r2SCAN run on NbSe2Sn2Te4 in #156 finished: density of states within about 0.2 eV of the Fermi level = 0.734 states/eV per atom
mTASK run on F2O in #62 finished: calculated smallest direct gap = 4.515 eV
PBEsol+SOC run on Fe13Ga3 in #38, pressure: 10 GPa finished: density of states within about 0.4 eV of the Fermi level = 0.879 states/eV per atom, largest spin moment on one atom = 2.375 μB, largest orbital moment on one atom, in size = 0.067 μB
PBEsol+D3 run on As3CuGe2 in #9, pressure: 0.5 GPa finished: calculated band gap = 0.00 eV
PBEsol run on Fe4IrGa5 in P4/mmm, on the lattice of Fe4IrAl5 finished: mean distance to the nearest neighbour = 2.477 Å, mean distance from the Ga site to its first shell of neighbours = 2.638 Å
PBEsol run on Ag4Se2Te in #1, -1% [100] uniaxial strain finished: density of states within about 0.4 eV of the Fermi level = 0.182 states/eV per atom, energy relative to the unstrained cell = 0.108 meV/atom, uniaxial stress, positive in tension = -0.147 GPa
DD-r²SCANH run on AlAsCsH in #156, +1.6% biaxial strain parallel to (0001) finished: calculated smallest direct gap = 2.953 eV
HSE06 run on HgPb3SnTe5 in #160 finished: calculated smallest direct gap = 0.811 eV
PET-OMat-S (machine-learned potential) run on NbNi2Ti3 in #123 finished: elastic constant C44 = 49.52 GPa, Poisson's ratio (Hill average) = 0.416
LDA run on Ca2I6Mn in #148 finished: volume = 34.9 Å³ per atom
LDA run on Al4Ba in #139, -0.75% biaxial strain parallel to (001) finished: calculated band gap = 0.00 eV
r2SCAN run on MoW in #35 finished: calculated band gap = 0.00 eV
HSE06 run on Al3Cd2GaSe8 in #5 finished: volume = 26.2 Å³ per atom
PET-OMat-S (machine-learned potential) run on AgNaPbSe2 in #13 finished: formation energy = -0.54 eV per atom
mBEEF run on Sb4Sc5Se in #71 (remark: doubtful: it includes the strain energy of another functional's geometry) finished: formation energy = -1.15 eV per atom
WC run on Ga2MnPd in #123 (remark: not the ground state) finished: volume = 13.6 Å³ per atom
OFR2 run on IrRh6In in P4/mmm, +3% uniaxial strain along [001] finished: calculated band gap = 0.00 eV
HSE06 run on F3TlYb in #221 finished: mean electron effective mass = 0.44 electron masses
revM11 run on HfS in I41md (remark: doubtful) finished: calculated smallest direct gap = 4.365 eV
SCAN+rVV10 run on Al5As3Se3 in #25, pressure: 0.5 GPa finished: calculated band gap = 1.58 eV
r2SCAN run on BiAs3Te6 in P21/m finished: mean electron effective mass = 0.19 electron masses
HSE06 run on CrTi5MoN7 in R3m finished: net magnetic moment = 0.17 μB per atom
SevenNet-0 (machine-learned potential) run on B2FeMo2 in #127 finished: formation energy = -0.51 eV per atom
PET-OMAD-S (machine-learned potential) run on Mg3S5SeZn3 in #1, +2.4% [100] uniaxial strain finished: volume = 21.5 Å³ per atom